Calculated properties

| formula | symmetry | functional | remark | energy of mixing from MgTe and MgSe in the F-43m structure [meV/atom] |
|---|---|---|---|---|
| Mg2TeSe | P-4m2 | r2SCAN+D3(BJ) | doubtful: it includes the strain energy of another functional's geometry | 20.11 |